DFT results

formula, case, theory, remark, "dopant or impurity segregation energy, bulk Rh substitutional site as zero (negative if trapped) [eV]"
Ge-doped Σ3 (112)[11̄0] symmetric tilt grain boundary of fcc Rh, "substituting on the most compressed Rh site, one solute atom per 0.71 nm²", r2SCAN, this method missed its lab check, 0.07